cubic Pb₂MgReO₆ in No. 225 | r2SCAN meta-GGA | density of states within about 0.2 eV of the Fermi level 0.378 states/eV per atom
C15 PuNi₂ | HISS | density of states within about 0.2 eV of the Fermi level 0.638 states/eV per atom | spin polarisation near the Fermi level 71.21 % | largest spin moment on one atom 4.941 μB
orthorhombic NTe in No. 63 | rev-vdW-DF2 | density of states within about 0.2 eV of the Fermi level 0.246 states/eV per atom | mean Fermi velocity 7.342 10⁵ m/s
trigonal Nb₃S₂Te₄ in No. 156, at 4.5 GPa | MS-B86bl | density of states within about 0.2 eV of the Fermi level 0.988 states/eV per atom
tetragonal RhPtCuAl₆ in No. 99 | DFT (PBEsol) | density of states within about 0.2 eV of the Fermi level 0.434 states/eV per atom
CoNi4Ag3 in Cmmm | DFT-LDA | density of states within about 0.2 eV of the Fermi level 1.239 states/eV per atom | spin polarisation near the Fermi level -73.36 % | largest spin moment on one atom 1.789 μB
tetragonal MgInSnSb in No. 99, on the lattice of MgInSnBi | BLYP (remark: doubtful) | density of states within about 0.2 eV of the Fermi level 0.395 states/eV per atom
rock-salt CdTe in No. 225, -0.8% uniaxial strain along [001] | SCAN | density of states within about 0.2 eV of the Fermi level 0.432 states/eV per atom | mean Fermi velocity 5.365 10⁵ m/s
hexagonal UPtSb in No. 194 | r2SCAN meta-GGA (remark: doubtful: this method may have relaxed the cell to another structure than the given one) | density of states within about 0.2 eV of the Fermi level 1.008 states/eV per atom
orthorhombic MnPt₂Al in No. 65 | LDA (VWN) (remark: not the ground state) | density of states within about 0.2 eV of the Fermi level 0.501 states/eV per atom | mean Fermi velocity 4.027 10⁵ m/s | spin polarisation near the Fermi level -22.46 % | largest spin moment on one atom 3.506 μB
trigonal Pt₃Co₃Ni₄ in No. 156, on the lattice of Fe3Co3Ni4 | HSE06 hybrid DFT | density of states within about 0.2 eV of the Fermi level 0.380 states/eV per atom | spin polarisation near the Fermi level -40.92 % | largest spin moment on one atom 1.993 μB
PuSe in Pm-3m | optB86b-vdW (remark: doubtful: the average over energy may be far from the value at the Fermi level itself, and can even change the other way) | density of states within about 0.2 eV of the Fermi level 1.694 states/eV per atom | mean Fermi velocity 1.048 10⁵ m/s
monoclinic TiNi₅ in No. 12 | DFT-LDA | density of states within about 0.2 eV of the Fermi level 1.033 states/eV per atom
tetragonal Ba₆MgAg in No. 139 | r2SCAN meta-GGA | density of states within about 0.2 eV of the Fermi level 1.204 states/eV per atom | shear modulus (Hill average) 7.26 GPa | Young's modulus (Hill average) 17.99 GPa | elastic constant C11 20.04 GPa | elastic constant C12 8.49 GPa | elastic constant C13 6.84 GPa
hexagonal CaMg₆La in No. 187 | HISS | density of states within about 0.2 eV of the Fermi level 0.691 states/eV per atom
monoclinic W₂GeSn₃ in No. 8, +6.75% shear strain between [010] and [001] | r2SCAN meta-GGA | density of states within about 0.2 eV of the Fermi level 0.212 states/eV per atom | energy relative to the unstrained cell 35.56 meV/atom | shear stress 9.145 GPa
trigonal NbCrSi₃C₅ in No. 156 | DFT (PBEsol) | density of states within about 0.2 eV of the Fermi level 0.339 states/eV per atom | spin polarisation near the Fermi level 19.52 % | largest spin moment on one atom 1.392 μB
A15 Nb3Pt in Pm-3n, -3% biaxial strain in the (110) plane, other dimensions held | HSE06 hybrid DFT | density of states within about 0.2 eV of the Fermi level 0.899 states/eV per atom | energy relative to the unstrained cell 52.38 meV/atom | mean in-plane stress, positive in tension -17.55 GPa
rhombohedral Cu₃In₂Sn₃ in No. 166, on the lattice of Ag3In2Sn3 | HISS (remark: doubtful: it relaxed to a cell whose proportions differ from the given one's by over 8%) | density of states within about 0.2 eV of the Fermi level 0.295 states/eV per atom
rhombohedral NiSbSn in No. 166, -1% biaxial strain in the (0001) plane | rMS-RPBEl | density of states within about 0.2 eV of the Fermi level 0.525 states/eV per atom
Zr4RuAlC2 in P-6m2 | MS1 | density of states within about 0.2 eV of the Fermi level 0.599 states/eV per atom
TaRu2Al5 in I4/mmm, at 6 GPa | WC | density of states within about 0.2 eV of the Fermi level 0.628 states/eV per atom
orthorhombic Pb₅Si₄C in No. 44, on the lattice of Sn5Si4C | HSE06 hybrid DFT | density of states within about 0.2 eV of the Fermi level 0.241 states/eV per atom
tetragonal MgTi₂Ga in No. 119 | DFT (PBEsol) | density of states within about 0.2 eV of the Fermi level 1.225 states/eV per atom | mean Fermi velocity 1.935 10⁵ m/s